a-InZnO (In:Zn = 2:1), in the absence of defects by r²SCAN ΔSCF (remark: such values missed their lab check; a learned potential made the glass) => sample-averaged shift (8 quenched samples) in the mean O 1s minus In 3d binding-energy difference, referenced to crystalline In₂O₃ -0.12 eV, shift of the mean BE(O 1s) − BE(In 3d) versus crystalline In₂O₃, minimum over 8 quenched samples -0.18 eV, change in the average core-level binding-energy difference O 1s minus In 3d from crystalline In₂O₃, maximum among 8 quenched samples -0.05 eV, 1σ of Δ⟨EB(O 1s) − EB(In 3d)⟩ over 8 quenched samples 0.04 eV, sample-averaged shift (8 quenched samples) in the mean O 1s minus Zn 2p binding-energy difference, referenced to crystalline ZnO -0.53 eV, shift of the mean BE(O 1s) − BE(Zn 2p) versus crystalline ZnO, minimum over 8 quenched samples -0.63 eV